First-principles data

At the DFT (r2SCAN) level, Mg2Rh3Al [Cmmm] shows an elastic stiffness constant C44 of 90.5 GPa, an elastic stiffness constant C55 of 88.2 GPa and an elastic stiffness constant C66 of 73.9 GPa.